We ran r²SCANh on orthorhombic MgBeH4 (space group Cmcm) and found that its theoretical least direct gap is 4.77 eV, its density is 1.17 g/cm³ and its energy above competing phases is 13 meV/atom. When tetragonal Y2VO4(AsO4) (space group I-4m2) is calculated with HSE06 hybrid DFT, the theoretical band gap is 5.1 eV.